Computed values

When the (11-20) facet of MgRh4Zn3 (R-3m) (10.6 Å film) is calculated with DFT (r2SCAN), the work function is 4.67 eV. When the (100) surface of CaAuBi2 (P4/nmm) (11.7 Å film) is calculated with HISS, the work function is 4.00 eV. We ran BLYP on ScHf3Al8 (P3m1) and found that its electronic DOS in a window of about ±0.4 eV centered on the Fermi energy is 0.424 states/eV per atom. We ran DFT (r2SCAN) on the (100) facet of Pt2Sn (I4/mmm) (9.8 Å film) and found that its γ_surf is 1.40 J m⁻². We ran DFT (r2SCAN) on the neutral point defect Mn_Sb in CrMnRuSb (F-43m) (32-atom cell) and found that its mean outward relaxation of the nearest neighbours around the defect is -0.004 Å and its maximum host-atom displacement is 0.058 Å. When ScNaV2O7 (C2) is calculated with hybrid DFT (HSE06), the calculated E_gap is 4.78 eV. When Zr2FeSi2 (P4/mbm) is calculated with r²SCAN+rVV10, the calculated E_gap is 0.00 eV. We ran DFT (PBEsol) on the (11-20) surface of TiVC2 (P63/mmc) (6.0 Å film) and found that its work function is 3.82 eV. When the (11-20) facet of InSbSnS (R3m) (9.5 Å film) is calculated with r²SCAN+rVV10, the ionisation energy is 4.82 eV. We ran rMS-RPBEl on the neutral point defect V_Ni in HfPtNi4 (F-43m) (24-atom cell) and found that its electronic DOS in a window of about ±0.4 eV centered on the Fermi energy is 1.050 states/eV per atom. When the neutral point defect O_i in ScPt7 (Fm-3m) (32-atom cell) is calculated with AM05, the electronic DOS in a window of about ±0.4 eV centered on the Fermi energy is 0.920 states/eV per atom. We ran DFT-LDA on the (110) facet of VMn5Ga4 (P4/mmm) (8.0 Å film) (remark: doubtful) and found that its net magnetic moment μ is 1.03 Bohr magnetons per atom. When a neutral Sb vacancy (site 2 of 7) in InGa6Sb7 (P1) (28-atom cell) is calculated with rVV10, the calculated occupied-unoccupied gap is 0.000 eV. We ran DFT (r2SCAN) on KHfBr2Cl (Cmcm) and found that its cell volume per atom is 28.8 Å³ per atom. We ran DFT (r2SCAN) on the (11-20) surface of ZrNb3C3 (R3m) (4.7 Å film) and found that its γ_surf is 2.91 J m⁻². We ran vdW-DF-cx on the point defect Cl_Se (next to 4 Cd) in Cd2HgSe3 (I-4m2) (1 in 15) (remark: doubtful: it includes the strain energy of another functional's geometry) and found that its substitution energy is -0.09 eV. We ran PBEsol+U on Be2Cu4SnGeS8 (C2) and found that its cell volume per atom is 17.4 Å³ per atom. When a (11-20)-oriented film of V3PO7 (about 8 Å thick (on the ordered crystal's own axes)) is calculated with DFT (PBEsol), the work function is 4.22 eV. We ran mBEEF on a neutral Te-on-Pb antisite in PbCd3Se2Te2 (Pm) (32-atom cell, from the pure elements) (remark: doubtful: it includes the strain energy of another functional's geometry) and found that its E_f is 1.82 eV. When the point defect Hg_Tl in RbTlIn2I4 (P2/m) (1 in 4) is calculated with DFT (PBEsol), the substitution energy is 1.34 eV. When the (110) surface of MoRhPt (I4mm) (7.7 Å film) is calculated with hybrid DFT (HSE06), the calculated E_gap is 0.00 eV. We ran PET-MAD-S 1.6 (machine-learned potential) on NbMoW12Al2 (C2/m) and found that its incompressibility is 222 GPa. We ran PBEsol+U on CmO (Fm-3m) (remark: not the ground state) and found that its cell volume per atom is 15.2 Å³ per atom. We ran SOGGA11 on Zr substituting for Sc (next to 6 Cl) in Sc7NiCl12 (R-3) (1 in 14) (remark: doubtful: it includes the strain energy of another functional's geometry) and found that its substitution energy is 1.70 eV. We ran BEEF-vdW on Sr4Zn8SnGeSi6 (I-42m) (remark: doubtful: it includes the strain energy of another functional's geometry) and found that its formation energy is -0.26 eV per atom. We ran PET-OMat-S (machine-learned potential) on LaY4Au5 (P4/mmm) and found that its formation energy is -0.87 eV per atom. We ran DFT (PBEsol) on Nb3WMo6 (P21/m) and found that its formation energy is -0.10 eV per atom. We ran r²SCAN+D3(BJ) on a freestanding sheet of VSe5 (Cmcm) (2 layers) and found that its degree of spin polarisation around E_F is 36.89 % and its max. atomic spin moment m_s is 1.291 μB. When Sr3PbBa2B2N6 (I4mm) is calculated with DFT (PBEsol), the cell volume per atom is 18.5 Å³ per atom. We ran r²SCAN+rVV10+SOC on Ag3In4Sn (P3m1) (remark: doubtful) and found that its electronic DOS in a window of about ±0.4 eV centered on the Fermi energy is 0.357 states/eV per atom. We ran optB88-vdW on the (100) surface of Ni2CuAl (I-4m2) (7.1 Å film) (remark: doubtful: it includes the strain energy of another functional's geometry) and found that its γ_surf is 2.23 J m⁻². We ran DFT (r2SCAN) on the point defect S_B in YIr4B4 (P42/n) (1 in 16) and found that its substitution energy is 1.17 eV.